Simulation summary

Al$_2$TeSe [P$\bar{6}$m2]; HSEsol; calculated electronic band gap: 1.54 eV
La$_6$In$_2$GaGe [F222]; HSE12; calculated electronic band gap: 0.00 eV
InGe$_2$Te$_3$ [Immm], ε$_{biax}$ = +3% in the (001) plane, all other strains zero; rMS-RPBEl; calculated electronic band gap: 0.00 eV
ZrGaSn$_2$ [I4/mmm]; PBEsol; calculated electronic band gap: 0.00 eV
Y$_2$MnNi$_4$As$_3$ [P$\bar{4}$m2], lattice fixed to that of Y$_2$MnNi$_4$P$_3$; LDA; calculated electronic band gap: 0.00 eV
Ga$_2$Al$_2$NP$_3$ [P3m1]; r2SCAN; calculated electronic band gap: 0.58 eV
Sn$_3$S$_4$Se$_2$, 2D form, in-plane ε$_{xx}$ = ε$_{yy}$ = +0.75%; r2SCAN; calculated electronic band gap: 1.36 eV
Au7Mn2 [P-31m]; TM (remark: not the ground state); calculated electronic band gap: 0.00 eV